Calculated properties

gaseous ZrCl3(dmp)⁺, doublet, cation of: trichloro(3-dimethylaminopropyl)zirconium
functional: ωB97X-D3(BJ)
C-Zr-N angle: 72 degrees
smallest Cl-Zr-Cl angle: 102 degrees
largest Cl-Zr-Cl angle: 117 degrees
smallest Cl-Zr-N angle: 94 degrees
largest Cl-Zr-N angle: 123 degrees